First-principles data

amorphous HfO2 with 6.7 F per nm², surface Hf atom (bonded to 7 O, and to F of the adsorbate; 3.8 Å below the adsorbate-free surface's top heavy atom) beside intact adsorbed BF3, coverage 0.84 per nm² by PBEsol ΔSCF on r2SCAN+rVV10 geometries (remark: its lab check passed, but had no case like this; one small patch, and a learned potential made the glass; the surface is metastable, as it has a lower form; its calibration, in a metal, may not carry over; less sure for a transition metal in a compound) => core-level Hf 4f7/2 binding energy (from the vacuum level of the adsorbate-free surface, calibrated to one measured line) 22.19 eV
pristine TiN(100), Hf atom (bonded to 4 N, and to N of the surface) of intact adsorbed Hf(NEtMe)4, coverage 0.56 per nm² by RPBE ΔSCF on r2SCAN+rVV10 geometries (remark: its lab check passed, but had no case like this; its calibration, in a metal, may not carry over; less sure for a transition metal in a compound) => core-level Hf 4f7/2 binding energy (from the Fermi level, calibrated to one measured line) 15.96 eV
amorphous InGaZnO4 with 6.9 OH per nm², Hf atom (in C12H33HfN4; bonded to 4 N, and to 2 O of the surface) of reacted Hf(NEtMe)4 (turned into C12H33HfN4 (with H from the slab, on Ga and O)), coverage 0.43 per nm² by HSE06 ΔSCF on r2SCAN+rVV10 geometries (remark: its lab check passed, but had no case like this; one small patch, and a learned potential made the glass; the surface is metastable, as it has a lower form; its calibration, in a metal, may not carry over; other products may be lower; less sure for a transition metal in a compound) => core-level Hf 4f7/2 binding energy (from the vacuum level of the adsorbate-free surface, calibrated to one measured line) 20.33 eV
bare rutile-phase TiO2 (110) substrate, Hf atom (in C6H18HfN3; bonded to 3 N, and to 3 O of the surface) of reacted Hf(NMe2)4 (split into C6H18HfN3 (on O and Ti) and C2H6N (on Ti)), coverage 0.87 per nm² by PBEsol ΔSCF on r2SCAN+rVV10 geometries (remark: its lab check passed, but had no case like this; its calibration, in a metal, may not carry over; other products may be lower; less sure for a transition metal in a compound) => core-level Hf 4f7/2 binding energy (from the vacuum level of the adsorbate-free surface, calibrated to one measured line) 21.68 eV
amorphous Al2O3 with 7.2 OH per nm², Hf atom (in C16H41HfN4; bonded to 4 N, and to O of the surface) of reacted Hf(NEt2)4 (turned into C16H41HfN4 (with H from the slab, on O)), coverage 0.45 per nm² by PBEsol ΔSCF on r2SCAN+rVV10 geometries (remark: its lab check passed, but had no case like this; one small patch, and a learned potential made the glass; the surface is metastable, as it has a lower form; its calibration, in a metal, may not carry over; other products may be lower; less sure for a transition metal in a compound) => core-level Hf 4f7/2 binding energy (from the vacuum level of the adsorbate-free surface, calibrated to one measured line) 19.73 eV
adsorbate-free Mo (110) facet, Hf atom (bonded to 4 N) of intact adsorbed Hf(NEtMe)4, coverage 0.65 per nm² by PBEsol ΔSCF on r2SCAN+rVV10 geometries (remark: its lab check passed, but had no case like this; its calibration, in a metal, may not carry over; less sure for a transition metal in a compound) => core-level Hf 4f7/2 binding energy (from the Fermi level, calibrated to one measured line) 15.12 eV